Computed values

clean Ru(0001) surface, reaction [C4H9S]* + TiI4 → I* + [C4H9S]TiI3 at a full inhibitor layer of butanethiol (bound by BuSH → C4H9S* + ½ H2; 5.7 per nm²), surface cell area 1.57 nm²; rev-vdW-DF2//r2SCAN+rVV10 (remark: not checked against measurements; a higher saddle may lie on the way; an inhibitor lifts off the surface, over an unknown barrier; includes a rearrangement of the surface; the top may be a constrained point on the way into the layer); transition-state energy (relative to the separated reactants): 2.06 eV
a-HfO2 with a surface OH coverage of 6.7 per nm², reaction O-H* + Hf(NMe2)4 → O-Hf(NMe2)3* + HNMe2 (Hf(NMe2)4 = tetrakis(dimethylamido)hafnium) at a full inhibitor layer of FC6H4NH2 (bound by FC6H4NH2 + OH* → C6H5NF* + H2O; 3.3 per nm²), less one molecule per cell,, surface cell area 1.19 nm²; HSE06-D3(BJ)//r2SCAN+rVV10 (remark: not checked against measurements; one patch of a glass that a learned potential made); transition-state energy (relative to the separated reactants): -0.58 eV; activation barrier (from the adsorbed state): 0.73 eV; shift of the transition-state energy by the inhibitor (inhibited less uninhibited surface, each at its best site): 1.48 eV; reaction energy (from the separated reactants to the adsorbed products): -1.61 eV; reaction energy (from the separated reactants to the separated products): -1.58 eV